With HSE06, we obtain for the (010) HfW2TiO8 surface (space group Imm2) (film thickness 10.2 Å) a WF of 3.95 eV. With rev-vdW-DF2, we obtain for an Ag dopant on a Pt site in skutterudite BaPt4Ge12 (1/8 substitution) a mean density of states in a window of roughly ±0.4 eV centred on E_F of 0.486 states/eV per atom. With LDA, we obtain for an In dopant on an Au site in Pt2Au2Cu3 (space group P-1) (1/8 substitution) (remark: doubtful: it includes the strain energy of another functional's geometry) a substitution energy of -0.64 eV. With HLE17, we obtain for the (0001) Zn4Al3 surface (space group P63/m) (film thickness 9.2 Å) a mean density of states in a window of roughly ±0.2 eV centred on E_F of 0.355 states/eV per atom. Calculations on the (100) BaPt2Al2 surface (space group P4/nmm) (film thickness 11.1 Å) with PBEsol+SOC yield a mean density of states in a window of roughly ±0.2 eV centred on E_F of 0.533 states/eV per atom. Calculations on a N dopant on an O site (site 2 of 2) in kotoite-type Mn3B2O6 (1/24 substitution) with r2SCAN+rVV10 (remark: not the ground state; doubtful: it includes the strain energy of another functional's geometry) yield a substitution energy of 3.40 eV. With PBEsol, we obtain for the neutral Te vacancy in Pd2AuTe6 (space group P-31m) (27-atom supercell) a mean density of states in a window of roughly ±0.4 eV centred on E_F of 0.519 states/eV per atom. Calculations on the neutral Sc vacancy (site 3 of 3) in Y2Sc3InN6 (space group C2) (36-atom supercell) with HSE06 yield a computed widest gap in the density of states around E_F of 2.100 eV and a computed energy of the lowest unoccupied state relative to the highest occupied state of 0.000 eV. With MS1, we obtain for the (010) B3PAsSb surface (space group Cm) (film thickness 6.8 Å) (remark: doubtful: it includes the strain energy of another functional's geometry) an E_surf of 1.41 J/m². Calculations on the (100) Pd2Au3Sn2 surface (space group C2/m) (film thickness 9.2 Å) with vdW-DF3-opt2 (remark: doubtful) yield a mean density of states in a window of roughly ±0.2 eV centred on E_F of 0.290 states/eV per atom. With BLYP, we obtain for the (110) TiHfCN surface (space group P4/mmm) (film thickness 6.6 Å) (remark: doubtful: it includes the strain energy of another functional's geometry) an E_surf of 1.15 J/m². Calculations on the (001) ordered Ta0.8Nb0.2C surface (space group I4/m) (film thickness 4.4 Å) with HSE12s yield a WF of 3.09 eV. With BLYP, we obtain for V3WCo4Ge4 (space group Pm) (remark: doubtful: it includes the strain energy of another functional's geometry) a mixing enthalpy with respect to Pnma VCoGe and Pnma WCoGe of -1.861 meV/atom. With r2SCAN, we obtain for ScTiSi (space group P4/nmm) a volume per atom of 18.2 Å³/atom. With PBEsol+DMFT, we obtain for Fe2Pt2Ni3 (space group C2/m) a largest persistent d-electron local moment in the paramagnet of 2.451 Bohr magnetons and a largest instantaneous d-shell magnetic moment of 2.723 Bohr magnetons. Calculations on Cu8Se (space group I4/mmm) with LDA yield a computed electronic band gap of 0.00 eV. Calculations on the (100) Ga4Al2AsSb5 surface (space group C2) (film thickness 6.4 Å) with r2SCAN yield an E_surf of 0.65 J/m². Calculations on a Hf dopant on an Y site (14-fold site) in Y5Ir3 (space group P63/mcm) (1/20 substitution) with r2SCAN yield a lattice parameter a of 8.287 Å, a c-axis length of 6.234 Å, a mean dopant–neighbour distance over the 14 closest atoms of 3.140 Å and an atomic volume change ΔΩ/Ω_0 of -0.850 %. With TASK, we obtain for a freestanding sheet of NbO2I (space group Pnma) (layer number N = 1) an absorbed-to-incident intensity ratio I_abs/I_0 at 589 nm (free-standing film) of 1.378 % and an absorbed-to-incident intensity ratio I_abs/I_0 at 193 nm (free-standing film) of 13.96 %. Calculations on the (100) ordered CdSe0.5Te0.5 surface (space group P4/nmm) (film thickness 8.3 Å) with PBEsol yield a computed electronic band gap of 0.85 eV. Calculations on a Fe dopant on a Ga site (site 1 of 6) in InGa6P3As4 (space group R3m) (1/18 substitution) with BEEF-vdW (remark: doubtful: it includes the strain energy of another functional's geometry) yield a substitution energy of 1.74 eV. With r2SCAN, we obtain for Sc8Pt6SnGe (space group Fmm2) a density ρ of 9.257 g/cm3, a mean distance to the closest neighbouring atom of 2.723 Å, a lattice parameter a of 6.938 Å, a unit-cell parameter b of 8.712 Å, a c-axis length of 20.43 Å and an average distance between Ge and its 9 nearest neighbours of 2.857 Å. Calculations on a neutral Sn interstitial in SnGe2Si5 (space group P-42m) (32-atom cell) with r2SCAN (remark: doubtful: a label or description may not fit the structure that was computed) yield a greatest distance moved by any host atom of 2.375 Å. With r2SCAN, we obtain for the (010) α-PbO2-type magnesium difluoride surface (film thickness 11.1 Å) an electron affinity of 1.55 eV.